Simulation summary

Within r2SCAN+rVV10//rev-vdW-DF2, (CH3)2NNH2 adsorbed on Rh(111) precovered with 1.9 (MeCp) per nm² (1.57 nm² cell) (remark: the same calculation in rev-vdW-DF2 missed its lab check on clean surfaces; the slab's lower magnetic state isn't used; the clean surface's cell may differ in width) is found to have a ΔΔE_ads vs. clean surface (positive = weaker binding) of 0.53 eV.
Within optB88-vdW//rev-vdW-DF2, Mo(CO)6 on NH-precovered Mo(321) (10.8 NH/nm²) (1.67 nm² cell) (remark: the same calculation in rev-vdW-DF2 missed its lab check on clean surfaces; an adsorbed state may be short-lived; it binds differently on the clean surface) is found to have a ΔΔE_ads vs. clean surface (positive = weaker binding) of 4.33 eV.
CHOH(ads) on Ir(211) (1.6 CH3C5H4/nm² preadsorbed) (1.82 nm² cell) was studied in rev-vdW-DF2 (remark: this method missed its lab check on clean surfaces; the clean surface's cell may differ in width), where its ΔΔE_ads vs. clean surface (positive = weaker binding) equals -0.02 eV.
HI(ads) on Ru(0001) (1.9 CH3C5H4/nm² preadsorbed) (1.59 nm² cell) was studied in RPBE//rev-vdW-DF2 (remark: the same calculation in rev-vdW-DF2 missed its lab check on clean surfaces; an adsorbed state may be short-lived; the clean surface's cell may differ in width), where its ΔΔE_ads vs. clean surface (positive = weaker binding) equals 0.12 eV.